{"compound": "O-precovered Ru(0001) (0.25 ML, hcp sites, 2×2)", "system": "Al atom (bonded to 2 C and Cl, and to O of the surface) of intact adsorbed AlMe2Cl, coverage 0.99 per nm²", "method": "r2SCAN ΔSCF on r2SCAN+rVV10 geometries", "remark": "not checked against measurements", "Al 2p3/2 CLS (reference: Al bonded to 2 C and Cl in AlMe2Cl gas, WF of the adsorbate-free surface added) [eV]": -2.37, "initial-state part of the Al 2p3/2 shift (relative to Al bonded to 2 C and Cl in gaseous AlMe2Cl, after adding the adsorbate-free surface's work function) [eV]": -0.33, "final-state (screening) part of the Al 2p3/2 shift (relative to Al bonded to 2 C and Cl in gaseous AlMe2Cl, after adding the adsorbate-free surface's work function) [eV]": -2.04}
{"compound": "pristine NiAl (110) facet", "system": "surface Al atom (bonded to 6 Ni and 4 Al, and to Cl of the adsorbate; level with the adsorbate-free surface's top heavy atom) beside reacted SiMeCl3 (split into CH3Cl2Si (on Ni) and Cl (on Al and Ni)), coverage 1.08 per nm²", "method": "r2SCAN ΔSCF on r2SCAN+rVV10 geometries", "remark": "its lab check passed, but had no case like this; other products may be lower", "binding energy offset of the aluminum 2p3/2 photoemission peak from the substrate's own peak [eV]": 0.51, "Al 2p3/2 CLS in the initial-state approximation, relative to the substrate peak [eV]": 0.60, "final-state component of the Al 2p3/2 CLS (referenced to the substrate line) [eV]": -0.09}
{"compound": "β-Si3N4(0001) slab terminated by 6.0 NH2 and 6.0 NH per square nanometer of surface", "system": "Al atom (in CH5AlN; bonded to N and C, and to 3 N of the surface) of the adsorbed product of the step N-AlMe2* + NH3 → N-AlMe(NH2)* + CH4 (earlier: AlMe3 monomer binds at N-H and loses Me as CH4), coverage 0.67 per nm²", "method": "r2SCAN ΔSCF on r2SCAN+rVV10 geometries", "remark": "not checked against measurements; the product may have lower forms", "Al 2p3/2 binding energy shift relative to Al bonded to 3 C in gas-phase trimethylaluminum [eV]": -2.29, "initial-state part of the Al 2p3/2 shift (relative to Al bonded to 3 C in gaseous AlMe3) [eV]": -0.86, "final-state (screening) part of the Al 2p3/2 shift (relative to Al bonded to 3 C in gaseous AlMe3) [eV]": -1.43}
{"compound": "bare α-Al2O3 (0001) substrate", "system": "Al atom (bonded to 3 C, and to 3 O of the surface) of intact adsorbed AlMe3, coverage 0.73 per nm²", "method": "PBEsol ΔSCF on r2SCAN+rVV10 geometries", "remark": "its lab check passed, but had no case like this; at best metastable, as a reacted form is lower", "binding energy offset of the aluminum 2p3/2 photoemission peak from the substrate's own peak [eV]": 1.15}
{"compound": "hydroxylated α-cristobalite SiO2(101) (single silanols, 4.9 OH/nm²)", "system": "Al atom (in C3H7AlO; bonded to O, and to 2 O of the surface) of the adsorbed product of the step O-AlMe(OiPr)* + H → O-Al(OiPr)* + CH4 (earlier: AlMe2(OiPr) monomer binds at O-H and loses Me as CH4), coverage 0.61 per nm²", "method": "r2SCAN ΔSCF on r2SCAN+rVV10 geometries", "remark": "not checked against measurements; the product may have lower forms", "ΔBE(Al 2p3/2) vs. Al bonded to O and 2 C in AlMe2(OiPr) gas [eV]": 0.58, "initial-state part of the Al 2p3/2 shift (relative to Al bonded to O and 2 C in gaseous AlMe2(OiPr)) [eV]": 1.33, "final-state (screening) part of the Al 2p3/2 shift (relative to Al bonded to O and 2 C in gaseous AlMe2(OiPr)) [eV]": -0.75}
{"compound": "bare Si(100), with buckled dimers (p(2×2))", "system": "Al atom (bonded to 3 C, and to Si of the surface) of intact adsorbed AlEt3, coverage 0.85 per nm²", "method": "HSE06 ΔSCF on r2SCAN+rVV10 geometries", "remark": "not checked against measurements; at best metastable, as a reacted form is lower", "aluminum 2p3/2 binding energy minus that of aluminum bonded to 3 carbon atoms in gaseous AlEt3 [eV]": -2.40}
{"compound": "AlN(10-10), with one F on each top Al and one H on each top N", "system": "surface Al atom (bonded to 4 N; 2.4 Å below the surface's top heavy atom; one of 6 alike)", "method": "PBEsol ΔSCF on r2SCAN+rVV10 geometries", "remark": "its lab check passed, but had no case like this", "binding energy offset of the aluminum 2p3/2 photoemission peak from the substrate's own peak [eV]": 0.21}
{"compound": "pristine RuAl (110) facet", "system": "surface Al atom (bonded to 6 Ru and 3 Al, and to C and Mo of the adsorbate; level with the adsorbate-free surface's top heavy atom; one of 2 alike) beside intact adsorbed Mo(CO)6, coverage 1.00 per nm²", "method": "r2SCAN ΔSCF on r2SCAN+rVV10 geometries", "remark": "its lab check passed, but had no case like this; at best metastable, as a reacted form is lower", "binding energy offset of the aluminum 2p3/2 photoemission peak from the substrate's own peak [eV]": 0.51, "Al 2p3/2 CLS in the initial-state approximation, relative to the substrate peak [eV]": 0.61, "final-state component of the Al 2p3/2 CLS (referenced to the substrate line) [eV]": -0.10}
{"compound": "amorphous InGaZnO4 surface at a coverage of 6.9 OH per nm²", "system": "Al atom (in AlClHO; bonded to O and Cl, and to 2 O of the surface) of the adsorbed product of the step O-AlMeCl* + H2O → O-AlCl(OH)* + CH4 (earlier: AlMe2Cl monomer binds at O-H and loses Me as CH4), coverage 0.86 per nm²", "method": "HSE06 ΔSCF on r2SCAN+rVV10 geometries", "remark": "not checked against measurements; one small patch, and a learned potential made the glass; the surface is metastable, as it has a lower form; the product may have lower forms", "Al 2p3/2 binding energy shift relative to Al bonded to 2 C and Cl in gas-phase AlMe2Cl [eV]": -1.19}
{"compound": "pristine TiN (100) facet", "system": "Al atom (bonded to O and 2 C, and to N of the surface) of intact adsorbed AlMe2(OiPr), coverage 0.86 per nm²", "method": "RPBE ΔSCF on r2SCAN+rVV10 geometries", "remark": "not checked against measurements; the hole is probably overscreened in this small cell", "core-level Al 2p3/2 binding-energy shift (relative to Al bonded to O and 2 C in gaseous AlMe2(OiPr), after adding the adsorbate-free surface's work function) [eV]": -2.93}
{"compound": "gaseous triisopropoxoaluminium (Al(OiPr)3)", "system": "Al atom (bonded to 3 O), isolated molecule", "method": "PBEsol ΔSCF on r2SCAN+rVV10 geometries", "remark": "its lab check passed, but lacked some of these elements", "Al 2p3/2 core-level shift with respect to Al bound to 3 Cl atoms in gaseous AlCl3 [eV]": -2.69}